DFT results

| crystal | space group | system | theory | remark | result |
|---|---|---|---|---|---|
| zinc blende boron monoarsenide | - | Ti interstitial (Ti_{i}), in the lowest form on its migration path | DFT (PBEsol) | not checked against measurements | algebraically smallest eigenvalue of P_ij, the elastic dipole tensor, in the 0 charge state (positive if the crystal expands) 11.7 eV; P_2 (q = 0), elastic dipole tensor eigenvalue with P_1 ≤ P_2 ≤ P_3 (positive for expansion) 13.8 eV; P_1 in the 0 charge state (elastic dipole principal values ordered P_1 ≥ P_2 ≥ P_3, positive for dilatation of the crystal) 13.8 eV |
| 4H-carborundum | - | Mg–Ti complex (Mg_{Si}–Ti_{Si}), in its lowest form at each charge | r2SCAN meta-GGA | not checked against measurements | minimum eigenvalue of the elastic dipole tensor P(q = -2), electron chemical potential at the VBM (positive for a defect that expands the host) 14.1 eV; middle eigenvalue of the elastic dipole tensor, charge state -2, E_F at the valence band maximum (positive for lattice expansion) 19.3 eV; largest elastic dipole eigenvalue at charge -2, Fermi energy at the valence-band maximum (positive if the lattice expands) 22.9 eV |
| α-quartz SiO2 | P3221 | N on O's site next to interstitial Li, in its lowest form at each charge | r2SCAN meta-GGA | the supercell may bias an open shell's anisotropy; not checked against measurements | minimum eigenvalue of the elastic dipole tensor P(q = +1), electron chemical potential at the VBM (positive for a defect that expands the host) 0.0 eV; middle eigenvalue of the elastic dipole tensor, charge state +1, E_F at the valence band maximum (positive for lattice expansion) 2.2 eV; largest elastic dipole eigenvalue at charge +1, Fermi energy at the valence-band maximum (positive if the lattice expands) 3.4 eV |
| wurtzite AlN | P63mc | Ga on Al's site next to Hf on Al's site, in its lowest form at each charge | DD-r²SCAN | not checked against measurements | algebraically smallest eigenvalue of P_ij, the elastic dipole tensor, in the 0 charge state (positive if the crystal expands) 14.5 eV; P_2 (q = 0), elastic dipole tensor eigenvalue with P_1 ≤ P_2 ≤ P_3 (positive for expansion) 15.8 eV; P_1 in the 0 charge state (elastic dipole principal values ordered P_1 ≥ P_2 ≥ P_3, positive for dilatation of the crystal) 17.1 eV |
| zinc-blende GaSb | F-43m | Cr on Ga's site, in its lowest form at each charge | HSE06 hybrid DFT | not checked against measurements | minimum eigenvalue of the elastic dipole tensor P(q = -1), electron chemical potential at the VBM (positive for a defect that expands the host) -1.9 eV; middle eigenvalue of the elastic dipole tensor, charge state -1, E_F at the valence band maximum (positive for lattice expansion) 2.9 eV; largest elastic dipole eigenvalue at charge -1, Fermi energy at the valence-band maximum (positive if the lattice expands) 2.9 eV |
| rutile SnO2 | P42/mnm | Rh on Sn's site, in its lowest form at each charge | DD-r²SCAN | the supercell may bias an open shell's anisotropy; not checked against measurements | algebraically smallest eigenvalue of P_ij, the elastic dipole tensor, in the 0 charge state (positive if the crystal expands) -7.8 eV; P_2 (q = 0), elastic dipole tensor eigenvalue with P_1 ≤ P_2 ≤ P_3 (positive for expansion) -6.0 eV; P_1 in the 0 charge state (elastic dipole principal values ordered P_1 ≥ P_2 ≥ P_3, positive for dilatation of the crystal) -5.8 eV |
| zinc blende aluminium arsenide | - | La–vacancy complex (La_{Al}–Vac_{Al}), in the lowest form on its migration path | HSE06 hybrid DFT | not checked against measurements | minimum eigenvalue of the elastic dipole tensor P(q = -3), electron chemical potential at the VBM (positive for a defect that expands the host) -4.2 eV; middle eigenvalue of the elastic dipole tensor, charge state -3, E_F at the valence band maximum (positive for lattice expansion) 8.4 eV; largest elastic dipole eigenvalue at charge -3, Fermi energy at the valence-band maximum (positive if the lattice expands) 9.8 eV |
| monoclinic HfO2 | P21/c | Sn on Hf's site next to interstitial N, in its lowest form at each charge | DD-r²SCAN | not checked against measurements | minimum eigenvalue of the elastic dipole tensor P(q = -3), electron chemical potential at the VBM (positive for a defect that expands the host) -2.6 eV; middle eigenvalue of the elastic dipole tensor, charge state -3, E_F at the valence band maximum (positive for lattice expansion) 7.7 eV; largest elastic dipole eigenvalue at charge -3, Fermi energy at the valence-band maximum (positive if the lattice expands) 22.7 eV |
| fluorite calcium difluoride | - | Y–vacancy complex (Y_{Ca}–Vac_{F}), in its lowest form at each charge | r2SCAN meta-GGA | the supercell may bias an open shell's anisotropy; not checked against measurements | minimum eigenvalue of the elastic dipole tensor P(q = -1), electron chemical potential at the VBM (positive for a defect that expands the host) 4.7 eV; middle eigenvalue of the elastic dipole tensor, charge state -1, E_F at the valence band maximum (positive for lattice expansion) 4.8 eV; largest elastic dipole eigenvalue at charge -1, Fermi energy at the valence-band maximum (positive if the lattice expands) 5.3 eV |
| wurtzite ZnO | P63mc | Ag on Zn's site next to Li on Zn's site, in its lowest form at each charge | r2SCAN meta-GGA | the pair may not be bound; not checked against measurements | minimum eigenvalue of the elastic dipole tensor P(q = -2), electron chemical potential at the VBM (positive for a defect that expands the host) 1.9 eV; middle eigenvalue of the elastic dipole tensor, charge state -2, E_F at the valence band maximum (positive for lattice expansion) 2.1 eV; largest elastic dipole eigenvalue at charge -2, Fermi energy at the valence-band maximum (positive if the lattice expands) 2.9 eV |
| wurtzite GaN | P63mc | Cd on Ga's site next to Zn on Ga's site, in its lowest form at each charge | HSE06 hybrid DFT | not checked against measurements | algebraically smallest eigenvalue of P_ij, the elastic dipole tensor, in the 0 charge state (positive if the crystal expands) 8.9 eV; P_2 (q = 0), elastic dipole tensor eigenvalue with P_1 ≤ P_2 ≤ P_3 (positive for expansion) 11.5 eV; P_1 in the 0 charge state (elastic dipole principal values ordered P_1 ≥ P_2 ≥ P_3, positive for dilatation of the crystal) 17.2 eV |
| tetragonal hafnium(IV) silicate (HfSiO4) | I41/amd | Si–H complex (Si_{Hf}–H_{i}), in its lowest form at each charge | HSE06 hybrid DFT | the supercell may bias an open shell's anisotropy; not checked against measurements | minimum eigenvalue of the elastic dipole tensor P(q = +2), electron chemical potential at the VBM (positive for a defect that expands the host) -17.0 eV; middle eigenvalue of the elastic dipole tensor, charge state +2, E_F at the valence band maximum (positive for lattice expansion) -5.9 eV; largest elastic dipole eigenvalue at charge +2, Fermi energy at the valence-band maximum (positive if the lattice expands) 13.4 eV |